Calculated properties

PdIn (space group P4/mmm, tetragonal), +1% biaxial strain in the (001) plane
functional: DFT-PBE
average DOS within approximately ±0.4 eV of the Fermi level: 0.387 states/eV per atom

S-phase MgCuAl2
functional: r2SCAN+rVV10
average DOS within approximately ±0.4 eV of the Fermi level: 0.248 states/eV per atom

rock-salt LaAs (space group Fm-3m), Ca substituting for La, 12.5% Ca
functional: PW91
average DOS within approximately ±0.4 eV of the Fermi level: 0.326 states/eV per atom

TaTi2Se6, selenium-site phosphorus (PSe) (next to 3 Ti) in a sheet, 16.7% P-doped
functional: DFT-r2SCAN
average DOS within approximately ±0.4 eV of the Fermi level: 0.200 states/eV per atom

molybdenum(IV) telluride (MoTe2), atomically thin sheet
functional: DFT-PBEsol
average DOS within approximately ±0.4 eV of the Fermi level: 0.303 states/eV per atom

TiW2HfSi4 (space group Pmm2, orthorhombic)
functional: LAK
average DOS within approximately ±0.4 eV of the Fermi level: 0.438 states/eV per atom

ZrTiWSi6 (space group P2), neutral Si vacancy (next to 9 Si, 1 Ti, 1 W and 3 Zr), 36-atom cell
functional: DFT-r2SCAN
average DOS within approximately ±0.4 eV of the Fermi level: 0.340 states/eV per atom

TaW2C3 (space group P-6m2, hexagonal), neutral antisite tantalum on the tungsten sublattice (TaW), 24-atom host supercell
functional: revTPSS
average DOS within approximately ±0.4 eV of the Fermi level: 0.432 states/eV per atom

InLiO (space group P4/mmm, tetragonal), neutral antisite indium on the lithium sublattice (InLi), 24-atom host supercell
functional: DFT (LDA)
average DOS within approximately ±0.4 eV of the Fermi level: 0.148 states/eV per atom

iridium(IV) oxide (IrO2) (space group P42/mnm, tetragonal), oxygen-site nitrogen (NO), 1/16 substitution
functional: DFT-PBE
average DOS within approximately ±0.4 eV of the Fermi level: 0.442 states/eV per atom

Ni2PtPd3Si3 (space group Amm2, orthorhombic)
functional: DFT-r2SCAN
average DOS within approximately ±0.4 eV of the Fermi level: 0.236 states/eV per atom
energy of mixing ΔE_mix (reference states: PtPdSi and NiPdSi, both in space group Amm2): 24.80 meV per atom

TiMn2 Laves phase, titanium-site hafnium (HfTi), 25% Hf-doped
functional: DFT-r2SCAN
average DOS within approximately ±0.4 eV of the Fermi level: 1.185 states/eV per atom